DFT results

aqueous [Ru(C2H6NO)(H2O)4]²⁺, octahedral, doublet, ligand bound by 1 alcohol O and 1 amine N; ligand, in any protonation state: ethanolamine by B3LYP-D4/C-PCM with no outer waters → harmonic wavenumber of the highest-frequency mode 3806 cm^-1
amorphous In-Ga-O with In:Ga = 1:1, O atom (bonded to 2 In and 1 Ga at 1.81 to 2.17 Å), sample 2, generated by quenching, no defect introduced by LAK on r2SCAN geometries (remark: such values missed their lab check; a learned potential made the glass) → ¹⁷O quadrupolar coupling constant C_Q 3.57 MHz
anatase polymorph of TiO2 with substitution of 1 Ti by In and 1 O by F in every 8 formula units, lowest arrangement found, stress-free, space group Cmm2 by r2SCAN+rVV10 (remark: not checked against measurements) → average distance from Ti to its bonded neighbors 1.936 angstrom, Ti effective coordination number 5.8, average distance from In to its bonded neighbors 2.140 angstrom, In effective coordination number 5.6
N segregated to the coincidence interface between Cu(111) and Ru(0001), 0.72 nm² of interface per solute atom, supercell with 13:12 surface cells, rotation angle 16.1°, in-plane strains in Ru of -2.7% and -2.7% by r²SCAN (remark: not checked against measurements; an idealized interface, with no sites tried inside the Ru; the conductor would break within itself first) → bulk-to-free-surface segregation energy of an interstitial solute in copper, onto the Cu fracture surface (negative ⇒ segregation favoured) -0.67 eV
second transition state in the aqueous cleavage of the In-O bond of In(OH)2(H2O)-OSi(OH)3 (a cluster model of a silicate of In) by F⁻, 3 further explicit waters, etchant at 1 mol/L, a path on which the metal first binds the new group; at this point: 2 H transfers by ωB97M-V/SMD//B3LYP-D4 → In–O(leaving group) Wiberg bond index 0.30, IAO charge on the central In atom 1.59 e, q_IAO(leaving O) -1.01 e
step in which adsorbed N2H4 and adsorbed Cl react to give adsorbed NH2NH and adsorbed HCl on Mo(110) by harmonic transition-state theory on r2SCAN+rVV10//rev-vdW-DF2 (remark: the same calculation in rev-vdW-DF2 missed its lab check on barriers; only an estimate, as no saddle converged) → log10(kf/s⁻¹) at 200 °C, per site at unit coverages -7.7, log10(kf/s⁻¹) at 300 °C, per site at unit coverages -3.9, log10(kf/s⁻¹) at 400 °C, per site at unit coverages -1.1, log10 of the reverse rate coefficient in s⁻¹ per surface site at 300 °C, for unit coverages of the reacting species 5.6
OH-terminated amorphous HfO2 (6.7 OH nm⁻²), reaction C3H9OSi* + H* → C3H10OSi at a full inhibitor layer of chlorotrimethylsilane (bound by SiMe3Cl + H* → SiC3H9* + HCl; 2.5 per nm²), surface cell area 1.19 nm² by transition-state theory on rev-vdW-DF2//r2SCAN+rVV10 (remark: r2SCAN+rVV10 missed its lab check on layers' densities and losses; one patch of a glass that a learned potential made) → lg(r_net / s⁻¹) per site, competing pathways excluded, T = 150 °C -4.7, lg(r_net / s⁻¹) per site, competing pathways excluded, T = 250 °C -0.3, lg(r_net / s⁻¹) per site, competing pathways excluded, T = 350 °C 2.6, lg(r_net / s⁻¹) per site, competing pathways excluded, T = 450 °C 4.7
cyclo[CH2CH2CH2CH2CH] adsorbed on Si-terminated Mo3Si(110) by rev-vdW-DF2 → d(C_ads–Si_surf), shortest 1.95 angstrom, maximum C–C bond distance in the adsorbate 1.55 angstrom
gas-phase reaction [Be(OH)2]2 → 2 Be(OH)2 by ωB97M-V//PBE0-D3(BJ) in PySCF (remark: not checked against measurements) → enthalpy of dissociation at 298 K 211.5 kJ/mol
one Ta atom on free-standing pristine hexagonal bilayer SiO2 by HSE06+rVV10 on r2SCAN+rVV10 geometries (remark: not checked against measurements; a lower path may be missing; a trap on the path costs more to leave; assumes that the spin changes freely) → activation energy for penetration of the sheet from the site where it lands 0.86 eV
a-SiOC (9 at.% C, H-free, Si42C10O64 supercell), one CH4 molecule, one amorphous cell, at its Si9O9 ring bottleneck, nearest atom 2.44 Å from the center in the gas-free matrix, minimum penetrant–matrix distance H–O 2.21 Å by r2SCAN on r2SCAN+rVV10 geometries (remark: not checked against measurements; the glass is a bond-switching model) → permeation barrier (highest point on the lowest-barrier path through the glass, relative to the free gas) 0.89 eV, diffusion barrier (highest point on the lowest-barrier path through the glass, relative to the lowest-energy site) 0.99 eV
interstitial Pb atom in amorphous hydrogenated silicon carbonitride, a-SiCN:H, containing 39 at.% H, for q = 0, averaged over cells with only the lowest-energy site of each counted by r²SCAN (remark: this method missed its lab check; the glass is a bond-switching model) → shortest Pb–X distance (X = any atom) 2.13 angstrom
bare tungsten(110), tetrakis(dimethylamido)hafnium adsorbed on a full inhibitor layer of 1,3-dimethylimidazol-2-ylidene (bound by IMe → C5H7N2* + ½ H2; 3.4 per nm²), cell footprint 1.48 nm², gas pressure set to 10 Pa by transition-state theory on rev-vdW-DF2//r2SCAN+rVV10 (remark: not checked against measurements; with estimated vibrations) → log10 θ_mol,eq (fractional, non-reactive) at 250 °C -10.5
Mo60Si15N25 (amorphous), quenched from the melt by r2SCAN on PBEsol geometries (remark: a learned potential made the glass) → approximate Mo share of the PDOS at EF 94 %, approximate Si share of the PDOS at EF 2 %, approximate N share of the PDOS at EF 4 %
otherwise Cl-covered Ge(001)-2×1, reaction B2H6(g) → BH3* + BH3(g) (dissociative adsorption) at the two atoms of one dimer (bare Ge and bare Ge), 2.56 nm² cell by r2SCAN+rVV10 (remark: the saddle covers only part of the step) → R(B-Ge) in the transition-state geometry, new bond 2.32 angstrom, d(B–B) at the TS (bond cleaved) 1.94 angstrom, transition-state interatomic distance of the B–H bond broken in the reaction, smaller of two values 1.36 angstrom, transition-state interatomic distance of the B–H bond broken in the reaction, larger of two values 1.97 angstrom, lower bound on the imaginary vibrational wavenumber of the transition state 261 cm^-1
Si(100)-(2×1), with one OH and one H on each dimer, and every OH on the same side of the row, band of the O-H stretch of OH bonded to Si (2 modes per cell) at the reacting site before the step O-H* + Hf(NEtMe)4 → O-Hf(NEtMe)3* + HNEtMe, 1.2 nm² cell by rev-vdW-DF2 → harmonic band position averaged over modes with intensities as weights 3650 cm^-1
elementary step Al(CH3)ClF* + * → Al(CH3)F* + Cl* on Al3Ta(110) with Al termination by harmonic transition-state theory on rev-vdW-DF2 (remark: this method missed its lab check on barriers) → log10 k_fwd (s⁻¹) at 200 °C 6.6, log10 k_fwd (s⁻¹) at 300 °C 7.6, log10 k_fwd (s⁻¹) at 400 °C 8.3, log10 of the reverse rate coefficient in s⁻¹ per surface site at 300 °C, for unit coverages of the reacting species 11.6, log10 of the reaction probability per gas-surface collision at 300 °C 0.0
amorphous InGaZnO4, Zn atom (bonded to 4 O; 3.18 Å from the defect) at interstitial H (charge +1; as a hydroxyl; nearest metals In at 2.5 Å, Ga at 2.5 Å, Zn at 2.5 Å, In at 2.5 Å and In at 3.0 Å) by HSE06 on r2SCAN geometries (remark: such values missed their lab check; a learned potential made the glass) → nuclear quadrupole coupling constant C_Q of ⁶⁷Zn 20.4 MHz
zircon-type hafnium(IV) silicate, missing hafnium atom (VHf), charge-state-specific ground-state geometry by HSE06 (remark: a doubtful state; not checked against measurements) → CTL (-2/-4) referenced to the valence band edge, cell volume changed hydrostatically by -1.5% 2.215 eV, CTL (-2/-4) referenced to the valence band edge, cell volume changed hydrostatically by +1.5% 2.075 eV, (-2/-4) charge transition level above the VBM at -2% biaxial strain in the (001) plane 2.256 eV, (-2/-4) charge transition level above the VBM at +2% biaxial strain in the (001) plane 2.057 eV, defect level E(-2/-4) − Ev in the most stable orientation, uniaxially stressed along [100] to -1% strain 2.197 eV, defect level E(-2/-4) − Ev in the most stable orientation, uniaxially stressed along [100] to +1% strain 2.148 eV
clean mixed-dimer InP(001)-(2×4) surface, reaction H2S(g) → SH* + H* (dissociative adsorption; SH goes to the In atom and H to the P atom) at the two atoms of one dimer (bare In and bare P), 2.77 nm² supercell by transition-state theory on rev-vdW-DF2//r2SCAN+rVV10 (remark: r2SCAN+rVV10 missed its lab check on barriers) → log10 of the gas-surface reaction rate in s⁻¹ per free site at a reactant gas pressure of 1 Torr and 400 °C 3.6, log10 of the gas-surface reaction rate in s⁻¹ per free site at a reactant gas pressure of 1 Torr and 550 °C 3.4, log10 of the gas-surface reaction rate in s⁻¹ per free site at a reactant gas pressure of 1 Torr and 700 °C 3.4, log10 k_ads→TS (k in s⁻¹) at 400 °C 9.7, log10 k_ads→TS (k in s⁻¹) at 550 °C 10.0, log10 k_ads→TS (k in s⁻¹) at 700 °C 10.2
hydroxylated m-ZrO2(-111) with 4.5 bridging OH/nm², reaction RuCpEt(CO)2 → Ru(C5H5)Et(CO)* + CO (RuCpEt(CO)2 = dicarbonyl(cyclopentadienyl)(ethyl)ruthenium), surface cell area 1.33 nm² by rev-vdW-DF2//r2SCAN+rVV10 (remark: r2SCAN+rVV10 missed its lab check on barriers) → transition-state energy relative to the adsorbed state 1.91 eV, ΔE‡ relative to the separated reactants 1.20 eV
niobium disilicide (P6222), substitutional H (H_Si) in the off-centre configuration by RPBE + defect scattering theory (remark: not checked against measurements; another form has nearly the same energy) → average residual resistivity per at.% over crystal directions, dilute limit 38.7 μΩ cm per at.%
B-doped layered hexagonal AlN (8.33% of cation sites, layers held flat), epitaxially strained to the (0001) plane of the wurtzite phase at +2% biaxial strain, single Al44B4N48 SQS by r²SCAN (remark: not checked against measurements) → unit-cell parameter a 3.126 angstrom, c 4.448 angstrom
gas-phase reaction InHMe2 → InMe2 + H by a collision-limit estimate on PBE0-D3(BJ) (remark: not checked against measurements) → log10(k∞,max/s⁻¹) at 200 °C -14.7, log10(k∞,max/s⁻¹) at 300 °C -9.2, log10(k∞,max/s⁻¹) at 400 °C -5.4
gaseous ZnCpEt, name: (cyclopentadienyl)(ethyl)zinc by ωB97M-V//ωB97X-D3(BJ) → ΔE_relax (cation, neutral geometry → rearranged cation geometry) -0.38 eV
SiH2I2 on tetragonal MoSi2(112) with Si termination by rev-vdW-DF2 → largest I-Si bond length inside the adsorbate 2.47 angstrom, Si-H bond length of the adsorbed species 1.49 angstrom
heterostructure of monolayer WS2 on polar monolayer CuBiP2S6, 2×2 stacked on 1×1, lattice mismatch accommodated by straining the polar layer, polarized away from WS2 with its Cu on the far side by rev-vdW-DF2 (remark: not checked against measurements) → VBM energy with the top-side vacuum level set to zero -5.930 eV, conduction band edge with respect to the vacuum level above the slab -4.446 eV
otherwise adsorbate-free Si(001)-(2×1) capped by one monolayer of Ge, reaction SiHCl* → SiH* + Cl* (decomposition of an adsorbed fragment; the group's Cl moves to a surface Ge atom that is three or more bonds from its site) bridging neighbouring atoms of two dimers in one row (Ge and Ge), 2.36 nm² supercell by r2SCAN+rVV10 (remark: this method missed its lab check on barriers; a state with two lone dangling bonds may have a lower, spin-polarized form) → barrier height with respect to the start of the path 1.02 eV, reverse barrier 0.77 eV
Hf0.5Zr0.5O2 in the tetragonal P42/nmc structure with Pb replacing 3.12% of the cations, charge-balanced by vacancies on 1.56% of the O sites, zero external stress, random alloy modelled by one Zr16Hf15PbO63 SQS by r2SCAN+rVV10 → volume per cation 33.55 Å^3
a Si dangling bond (backed by two Si and one O) with added H near the interface of Al2O3 on Si(001), 0.6 Å into the Si from interface 2, the lower (001) face of Si against Al2O3 by r²SCAN (remark: one site in one model; a lower structure may be missing; the same calculation in HSE06 missed its lab check) → binding energy ΔEb at EF − EV(Si) = 0 (reference: H interstitial 7.9 Å into the Si, positive for a bound state) 2.27 eV, binding energy relative to interstitial H at a depth of 7.9 Å in the Si (positive if bound) with the Fermi level at Si midgap 2.55 eV, E_bind w.r.t. interstitial H lying 7.9 Å into the Si (εF = E_CBM of Si, positive if exothermic) 2.14 eV
non-crystalline TiO2, reaction Ti-O + H2 → Ti-H + H-O of one molecule with one Ti-O bond, representative scissile bond of 1.92 Å, attacked Ti center 6-fold coordinated by O, departing O 3-fold by Ti, angled 102° and 160° from that bond by r2SCAN+rVV10 (remark: this method missed its lab check on reaction energies; a learned potential made the glass; other bonds change too; the search is unsure in glasses with a metal; reducing the cations instead may be far more favourable; the attacked bond doesn't fully break) → energy change on reaction, starting from the free gas and the gas-free glass (negative when favoured) 1.63 eV
single water molecule incorporated molecularly or as two hydroxyl groups in amorphous indium gallium zinc oxide (In:Ga:Zn = 2:3:1), at a site beside a void where it rests at charge 0 as two hydroxyls, with O bonded to Ga at 1.92 Å, In at 2.26 Å, and O bonded to Ga at 1.85 Å, In at 2.28 Å by DD-PBE0 (remark: a learned potential made the glass; not checked against measurements, and a related check on crystals missed; one site in one model) → reaction energy for dissociation of the molecule into two hydroxyls -0.99 eV